First-principles data

Crystal  Symmetry  Theory  Volume [Å³/atom]
trigonal N5 Ta2 V2 Zr1  P3m1  DFT-r2SCAN  10.2